DFT results

| formula | symmetry | case | method | remark | energy of formation [eV] |
|---|---|---|---|---|---|
| BaCu2S2 | Pnma | neutral Ba vacancy, 40-atom cell, from the pure elements | HSE06 | doubtful: it includes the strain energy of another functional's geometry | 5.40 |
| TlSnCl₃ | #2 | neutral Sn self-interstitial (Snᵢ), 30-atom cell, from the pure elements | rev-vdW-DF2 | doubtful: it includes the strain energy of another functional's geometry | 1.55 |
| VMoIr₆ | #187 | neutral O interstitial (Oᵢ), 24-atom cell, from the pure elements | r2SCAN+D3(BJ) | - | 1.84 |
| VCrPd14 | P4/mmm | neutral Pd vacancy (site 5 of 5), 32-atom cell, from the pure elements | HSE06 | doubtful: it includes the strain energy of another functional's geometry | 1.06 |
| ScCoBN | #129 | neutral O interstitial (Oᵢ), 32-atom cell, from the pure elements | PBEsol | - | 1.14 |
| TaNb₂WS₈ | #44 | neutral S monovacancy (V_S) (site 1 of 4), 24-atom cell, from the pure elements | HSE06+D3(BJ) | doubtful: it includes the strain energy of another functional's geometry | 3.90 |
| LaTiGe₃ | #194 | neutral Ge monovacancy (V_Ge), 30-atom cell, from the pure elements | r2SCAN | - | 1.98 |
| Ba4Ag2Ga | R-3m | neutral Ag-on-Ga antisite, 28-atom cell, from the pure elements | rev-vdW-DF2 | doubtful: it includes the strain energy of another functional's geometry | 0.32 |